DFT results

scalar-relativistic r2SCAN predicts that an isolated Ne⁰–Sb⁰ atom pair (lowest electronic state identified) has a highest occupied orbital energy (1.8 Å apart) of -4.02 eV, a highest occupied orbital energy (2 Å apart) of -4.09 eV, a highest occupied orbital energy (2.2 Å apart) of -4.60 eV, a highest occupied orbital energy (2.4 Å apart) of -5.02 eV, a highest occupied orbital energy (2.6 Å apart) of -5.31 eV and a highest occupied orbital energy (2.8 Å apart) of -5.51 eV.
scalar-relativistic r2SCAN predicts that a free pair of neutral chromium atoms (lowest electronic state identified) has a highest occupied orbital energy (1.8 Å apart) of -4.44 eV.
scalar-relativistic r2SCAN predicts that an isolated pair of neutral Ca and Ta atoms (lowest electronic state found) has a highest occupied orbital energy (1.3 Å apart) of -2.88 eV, a highest occupied orbital energy (1.4 Å apart) of -2.80 eV, a highest occupied orbital energy (1.5 Å apart) of -2.69 eV, a highest occupied orbital energy (1.6 Å apart) of -2.67 eV, a highest occupied orbital energy (1.8 Å apart) of -3.33 eV and a highest occupied orbital energy (2 Å apart) of -3.29 eV.
scalar-relativistic r2SCAN gives an isolated F⁰–Cr⁰ atom pair (lowest electronic state identified) a highest occupied orbital energy (0.9 Å apart) of -3.67 eV, a highest occupied orbital energy (1 Å apart) of -3.90 eV, a highest occupied orbital energy (1.1 Å apart) of -3.54 eV, a highest occupied orbital energy (1.2 Å apart) of -3.60 eV, a highest occupied orbital energy (1.3 Å apart) of -3.85 eV and a highest occupied orbital energy (1.4 Å apart) of -4.19 eV.
scalar-relativistic r2SCAN gives an isolated pair of neutral Cr and Zr atoms (lowest electronic state found) a highest occupied orbital energy (0.6 Å apart) of -3.05 eV, a highest occupied orbital energy (0.7 Å apart) of -2.75 eV, a highest occupied orbital energy (0.8 Å apart) of -2.80 eV, a highest occupied orbital energy (0.9 Å apart) of -4.36 eV, a highest occupied orbital energy (1 Å apart) of -5.26 eV and a highest occupied orbital energy (1.1 Å apart) of -3.97 eV.
scalar-relativistic r2SCAN gives an isolated pair of neutral Si and La atoms (lowest electronic state found) a highest occupied orbital energy (1.2 Å apart) of -2.77 eV, a highest occupied orbital energy (1.3 Å apart) of -2.35 eV, a highest occupied orbital energy (1.4 Å apart) of -2.51 eV, a highest occupied orbital energy (1.5 Å apart) of -2.74 eV, a highest occupied orbital energy (1.6 Å apart) of -2.90 eV and a highest occupied orbital energy (1.8 Å apart) of -2.76 eV.
scalar-relativistic r2SCAN predicts that an isolated pair of neutral Rb and Pb atoms (lowest electronic state found) has a highest occupied orbital energy (0.35 Å apart) of -3.54 eV, a highest occupied orbital energy (0.4 Å apart) of -3.17 eV, a highest occupied orbital energy (0.45 Å apart) of -3.16 eV, a highest occupied orbital energy (0.5 Å apart) of -3.72 eV, a highest occupied orbital energy (0.6 Å apart) of -2.98 eV and a highest occupied orbital energy (0.7 Å apart) of -3.17 eV.
scalar-relativistic r2SCAN gives an isolated W⁰–Os⁰ atom pair (lowest electronic state identified) a highest occupied orbital energy (1.6 Å apart) of -3.71 eV, a highest occupied orbital energy (1.8 Å apart) of -4.05 eV and a highest occupied orbital energy (2 Å apart) of -4.23 eV.
scalar-relativistic r2SCAN gives an isolated Tc⁰–Rh⁰ atom pair (lowest electronic state identified) a highest occupied orbital energy (0.7 Å apart) of -4.53 eV, a highest occupied orbital energy (0.8 Å apart) of -4.08 eV, a highest occupied orbital energy (0.9 Å apart) of -4.30 eV, a highest occupied orbital energy (1 Å apart) of -4.28 eV, a highest occupied orbital energy (1.1 Å apart) of -3.63 eV and a highest occupied orbital energy (1.2 Å apart) of -3.69 eV.
scalar-relativistic r2SCAN predicts that an isolated Ni⁰–As⁰ atom pair (lowest electronic state identified) has a highest occupied orbital energy (0.25 Å apart) of -6.26 eV, a highest occupied orbital energy (0.3 Å apart) of -6.38 eV, a highest occupied orbital energy (0.35 Å apart) of -3.78 eV, a highest occupied orbital energy (0.4 Å apart) of -2.89 eV, a highest occupied orbital energy (0.45 Å apart) of -2.92 eV and a highest occupied orbital energy (0.5 Å apart) of -3.42 eV.
scalar-relativistic r2SCAN gives an isolated pair of neutral Ti and La atoms (lowest electronic state found) a highest occupied orbital energy (0.3 Å apart) of -4.87 eV, a highest occupied orbital energy (0.35 Å apart) of -5.32 eV, a highest occupied orbital energy (0.4 Å apart) of -5.24 eV, a highest occupied orbital energy (0.45 Å apart) of -2.87 eV, a highest occupied orbital energy (0.5 Å apart) of -3.65 eV and a highest occupied orbital energy (0.6 Å apart) of -3.73 eV.
scalar-relativistic r2SCAN predicts that an isolated Mg⁰–K⁰ atom pair (lowest electronic state identified) has a highest occupied orbital energy (0.4 Å apart) of -5.81 eV, a highest occupied orbital energy (0.45 Å apart) of -5.31 eV, a highest occupied orbital energy (0.5 Å apart) of -4.64 eV, a highest occupied orbital energy (0.6 Å apart) of -3.11 eV, a highest occupied orbital energy (0.7 Å apart) of -4.07 eV and a highest occupied orbital energy (0.8 Å apart) of -3.55 eV.
scalar-relativistic r2SCAN gives an isolated He⁰–Rh⁰ atom pair (lowest electronic state identified) a highest occupied orbital energy (2.2 Å apart) of -4.61 eV, a highest occupied orbital energy (2.4 Å apart) of -4.71 eV, a highest occupied orbital energy (2.6 Å apart) of -4.79 eV and a highest occupied orbital energy (2.8 Å apart) of -4.84 eV.
scalar-relativistic r2SCAN gives an isolated Y⁰–Cd⁰ atom pair (lowest electronic state identified) a highest occupied orbital energy (0.3 Å apart) of -4.33 eV, a highest occupied orbital energy (0.35 Å apart) of -4.49 eV, a highest occupied orbital energy (0.4 Å apart) of -3.20 eV, a highest occupied orbital energy (0.45 Å apart) of -3.99 eV, a highest occupied orbital energy (0.5 Å apart) of -3.67 eV and a highest occupied orbital energy (0.6 Å apart) of -3.30 eV.
scalar-relativistic r2SCAN gives an isolated pair of neutral O and Xe atoms (lowest electronic state found) a highest occupied orbital energy (0.5 Å apart) of -3.74 eV, a highest occupied orbital energy (0.6 Å apart) of -3.43 eV, a highest occupied orbital energy (0.7 Å apart) of -2.62 eV, a highest occupied orbital energy (0.8 Å apart) of -4.50 eV, a highest occupied orbital energy (0.9 Å apart) of -5.90 eV and a highest occupied orbital energy (1 Å apart) of -5.67 eV.
scalar-relativistic r2SCAN gives an isolated pair of neutral Be and Ag atoms (lowest electronic state found) a highest occupied orbital energy (0.125 Å apart) of -5.37 eV, a highest occupied orbital energy (0.15 Å apart) of -5.35 eV, a highest occupied orbital energy (0.2 Å apart) of -5.24 eV, a highest occupied orbital energy (0.25 Å apart) of -4.01 eV, a highest occupied orbital energy (0.3 Å apart) of -3.78 eV and a highest occupied orbital energy (0.35 Å apart) of -3.84 eV.
scalar-relativistic r2SCAN gives an isolated F⁰–W⁰ atom pair (lowest electronic state identified) a highest occupied orbital energy (0.5 Å apart) of -3.01 eV, a highest occupied orbital energy (0.6 Å apart) of -2.84 eV, a highest occupied orbital energy (0.7 Å apart) of -3.30 eV, a highest occupied orbital energy (0.8 Å apart) of -3.64 eV, a highest occupied orbital energy (0.9 Å apart) of -4.03 eV and a highest occupied orbital energy (1 Å apart) of -4.22 eV.
scalar-relativistic r2SCAN predicts that an isolated Li⁰–F⁰ atom pair (lowest electronic state identified) has a highest occupied orbital energy (0.6 Å apart) of -3.87 eV, a highest occupied orbital energy (0.7 Å apart) of -3.87 eV, a highest occupied orbital energy (0.8 Å apart) of -4.65 eV, a highest occupied orbital energy (0.9 Å apart) of -5.62 eV, a highest occupied orbital energy (1 Å apart) of -6.37 eV and a highest occupied orbital energy (1.1 Å apart) of -6.80 eV.
scalar-relativistic r2SCAN predicts that an isolated Ti⁰–Ir⁰ atom pair (lowest electronic state identified) has a highest occupied orbital energy (1.3 Å apart) of -3.19 eV, a highest occupied orbital energy (1.4 Å apart) of -3.31 eV, a highest occupied orbital energy (1.5 Å apart) of -3.42 eV, a highest occupied orbital energy (1.6 Å apart) of -3.49 eV and a highest occupied orbital energy (1.8 Å apart) of -3.57 eV.
scalar-relativistic r2SCAN gives an isolated Kr⁰–W⁰ atom pair (lowest electronic state identified) a highest occupied orbital energy (0.35 Å apart) of -3.61 eV, a highest occupied orbital energy (0.4 Å apart) of -4.16 eV, a highest occupied orbital energy (0.45 Å apart) of -4.06 eV, a highest occupied orbital energy (0.5 Å apart) of -4.73 eV, a highest occupied orbital energy (0.6 Å apart) of -4.56 eV and a highest occupied orbital energy (0.7 Å apart) of -4.54 eV.
scalar-relativistic r2SCAN predicts that an isolated pair of neutral Y and Re atoms (lowest electronic state found) has a highest occupied orbital energy (0.35 Å apart) of -3.79 eV, a highest occupied orbital energy (0.4 Å apart) of -3.53 eV, a highest occupied orbital energy (0.45 Å apart) of -3.75 eV, a highest occupied orbital energy (0.5 Å apart) of -4.24 eV, a highest occupied orbital energy (0.6 Å apart) of -3.85 eV and a highest occupied orbital energy (0.7 Å apart) of -3.96 eV.
scalar-relativistic r2SCAN predicts that an isolated Xe⁰–Ba⁰ atom pair (lowest electronic state identified) has a highest occupied orbital energy (0.8 Å apart) of -4.48 eV, a highest occupied orbital energy (0.9 Å apart) of -3.57 eV, a highest occupied orbital energy (1 Å apart) of -2.92 eV, a highest occupied orbital energy (1.1 Å apart) of -1.95 eV, a highest occupied orbital energy (1.2 Å apart) of -1.86 eV and a highest occupied orbital energy (1.3 Å apart) of -1.68 eV.
scalar-relativistic r2SCAN predicts that an isolated Cr⁰–Ga⁰ atom pair (lowest electronic state identified) has a highest occupied orbital energy (0.25 Å apart) of -6.13 eV, a highest occupied orbital energy (0.3 Å apart) of -5.21 eV, a highest occupied orbital energy (0.35 Å apart) of -5.42 eV, a highest occupied orbital energy (0.4 Å apart) of -5.31 eV, a highest occupied orbital energy (0.45 Å apart) of -5.24 eV and a highest occupied orbital energy (0.5 Å apart) of -4.19 eV.
scalar-relativistic r2SCAN predicts that an isolated F⁰–Mo⁰ atom pair (lowest electronic state identified) has a highest occupied orbital energy (0.2 Å apart) of -2.84 eV, a highest occupied orbital energy (0.25 Å apart) of -2.92 eV, a highest occupied orbital energy (0.3 Å apart) of -2.98 eV, a highest occupied orbital energy (0.35 Å apart) of -3.02 eV, a highest occupied orbital energy (0.4 Å apart) of -3.04 eV and a highest occupied orbital energy (0.45 Å apart) of -3.03 eV.
scalar-relativistic r2SCAN predicts that an isolated Y⁰–Pd⁰ atom pair (lowest electronic state identified) has a highest occupied orbital energy (0.7 Å apart) of -3.18 eV, a highest occupied orbital energy (0.8 Å apart) of -3.08 eV, a highest occupied orbital energy (0.9 Å apart) of -2.89 eV, a highest occupied orbital energy (1 Å apart) of -2.89 eV, a highest occupied orbital energy (1.1 Å apart) of -2.92 eV and a highest occupied orbital energy (1.2 Å apart) of -2.92 eV.
scalar-relativistic r2SCAN gives an isolated Zn⁰–Ge⁰ atom pair (lowest electronic state identified) a highest occupied orbital energy (2 Å apart) of -5.00 eV and a highest occupied orbital energy (2.2 Å apart) of -4.81 eV.
scalar-relativistic r2SCAN predicts that an isolated pair of neutral Cd and Bi atoms (lowest electronic state found) has a highest occupied orbital energy (0.9 Å apart) of -1.61 eV, a highest occupied orbital energy (1 Å apart) of -2.83 eV, a highest occupied orbital energy (1.1 Å apart) of -5.62 eV, a highest occupied orbital energy (1.2 Å apart) of -6.19 eV, a highest occupied orbital energy (1.3 Å apart) of -5.90 eV and a highest occupied orbital energy (1.4 Å apart) of -5.54 eV.
scalar-relativistic r2SCAN predicts that an isolated pair of neutral Na and Cs atoms (lowest electronic state found) (remark: the basis may hold a barely bound electron too tightly) has a highest occupied orbital energy (0.35 Å apart) of -0.87 eV.
scalar-relativistic r2SCAN gives an isolated Sc⁰–Rb⁰ atom pair (lowest electronic state identified) a highest occupied orbital energy (1.2 Å apart) of -3.08 eV, a highest occupied orbital energy (1.3 Å apart) of -2.89 eV, a highest occupied orbital energy (1.4 Å apart) of -2.71 eV, a highest occupied orbital energy (1.5 Å apart) of -2.63 eV, a highest occupied orbital energy (1.6 Å apart) of -2.72 eV and a highest occupied orbital energy (1.8 Å apart) of -2.55 eV.
scalar-relativistic r2SCAN predicts that an isolated Sn⁰–Au⁰ atom pair (lowest electronic state identified) has a highest occupied orbital energy (0.4 Å apart) of -3.02 eV, a highest occupied orbital energy (0.45 Å apart) of -6.02 eV, a highest occupied orbital energy (0.5 Å apart) of -6.35 eV, a highest occupied orbital energy (0.6 Å apart) of -2.51 eV, a highest occupied orbital energy (0.7 Å apart) of -3.21 eV and a highest occupied orbital energy (0.8 Å apart) of -4.23 eV.
scalar-relativistic r2SCAN predicts that an isolated Sc⁰–Tl⁰ atom pair (lowest electronic state identified) has a highest occupied orbital energy (0.3 Å apart) of -5.07 eV, a highest occupied orbital energy (0.35 Å apart) of -4.85 eV, a highest occupied orbital energy (0.4 Å apart) of -3.28 eV, a highest occupied orbital energy (0.45 Å apart) of -3.05 eV, a highest occupied orbital energy (0.5 Å apart) of -3.10 eV and a highest occupied orbital energy (0.6 Å apart) of -3.59 eV.
scalar-relativistic r2SCAN predicts that an isolated Sn⁰–Ta⁰ atom pair (lowest electronic state identified) has a highest occupied orbital energy (1.5 Å apart) of -4.47 eV, a highest occupied orbital energy (1.6 Å apart) of -4.07 eV, a highest occupied orbital energy (1.8 Å apart) of -4.73 eV, a highest occupied orbital energy (2 Å apart) of -4.75 eV, a highest occupied orbital energy (2.2 Å apart) of -4.75 eV and a highest occupied orbital energy (2.4 Å apart) of -4.51 eV.